Compound & Symmetry & Functional & Mean free path of electrons at 300 K in r2SCAN [nm] \\
\hline
MgPdCuBe & No. 129 & phonons alone in r2SCAN, at 300 K & 12.0 \\
NbNiB & Cmcm & phonons alone in r2SCAN, at 300 K & 7.0 \\
LiYIn$_{2}$ & No. 63 & phonons alone in r2SCAN, at 300 K & 10.2 \\
ZrCu$_{2}$P$_{2}$ & No. 164 & phonons alone in r2SCAN, at 300 K & 20.0 \\
YbPdSn$_{2}$ & No. 63 & phonons alone in r2SCAN, at 300 K & 9.1 \\
LiRuAl2 & Fm-3m & phonons alone in r2SCAN, at 300 K & 7.8 \\
NiCuZn & No. 99 & phonons alone in r2SCAN, at 300 K & 24.2 \\
LiMgIrAl & No. 166 & phonons alone in r2SCAN, at 300 K & 14.8 \\
Heusler LiAg$_{2}$In & No. 225 & phonons alone in r2SCAN, at 300 K & 13.1 \\
BaPt2Zn2 & I4/mmm & phonons alone in r2SCAN, at 300 K & 12.0 \\
LuBe$_{5}$ & No. 191 & phonons alone in r2SCAN, at 300 K & 12.2 \\
L12 ScGa$_{3}$ & - & phonons alone in r2SCAN, at 300 K & 8.2 \\